First-principles data

Within r2SCAN meta-GGA, Nb10CuAg (space group Cmmm) (2 + 2 superlattice) is found to have a mean distance from Ag to its 14 nearest neighbours of 3.035 Å.